Calculated properties

Crystal  Space group  Theory  Result
PdPt6Zn5  Immm  r2SCAN  colour CIELAB (L*) 82; colour CIELAB (a*) -2; colour CIELAB (b*) 4; colour CIELAB (C*) 4
RbOH  P2$_{1}$/m, monoclinic  r2SCAN  mean Bader charge (Rb) 0.85 e; mean Bader charge (O) -1.33 e; mean Bader charge (H) 0.48 e
Ca$_{2}$GaBi$_{2}$  Cmc2$_{1}$, orthorhombic  r2SCAN+rVV10  permittivity at 633 nm (ε1) 14; permittivity at 633 nm (ε2) 19
Mg$_{2}$ScNbN$_{4}$  P2/m, monoclinic  r2SCAN  shear modulus 147 GPa; Young's modulus 353 GPa; Poisson ratio 0.20; density 4.71 g/cm³; hydrostatic bulk modulus 197 GPa; universal anisotropy index 0.43
MgHfRhIn  P4mm, tetragonal  r2SCAN  unscreened plasma energy of free electrons 3.28 eV; lowest plasmon 13.25 eV; sunlight absorbed by an opaque piece 44 %; daylight through a 10 nm film 21 %; width of hyperbolic range 0.00 eV; mean interband ε2 from 800 to 2500 nm 34
C15H7BBr4F2N2  C2/c  r2SCAN+rVV10  electrons per atom (filled shells, C 2p) 2.7; band centre from the valence band top (filled shells, C 2p) -5.01 eV; electrons per atom (filled shells, H 1s) 0.7; band centre from the valence band top (filled shells, H 1s) -6.11 eV; electrons per atom (filled shells, B 2p) 1.1; band centre from the valence band top (filled shells, B 2p) -7.13 eV
BaSrMnO4  I4mm  HSE06  theoretical band gap 2.03 eV
Rb$_{3}$Tl$_{3}$SrBr$_{8}$  R-3m, rhombohedral  r2SCAN+rVV10  volume 40.2 Å³ per atom
PbGa$_{2}$NpCl$_{8}$  P2/m, monoclinic  r2SCAN+rVV10  volume 30.6 Å³ per atom
Sc$_{3}$AgS  Pnma, orthorhombic  r2SCAN  plasma frequency 1.95 eV; rms Fermi velocity 2.23 ×10⁵ m/s; resistivity times mean free path 31.1 ×10⁻¹⁶ Ω m²; lowest plasma frequency 0.99 eV; highest plasma frequency 2.84 eV; resistivity times mean free path along best axis 16.1 ×10⁻¹⁶ Ω m²
RbTlInCl$_{6}$  P312, trigonal  r2SCAN+rVV10  energy of formation -1.45 eV per atom
Mo$_{5}$O$_{14}$  P-1, triclinic  r2SCAN+U  electron mass (along [110]) 0.53 m_e; electron mass (at 12° from [1−10]) 12 m_e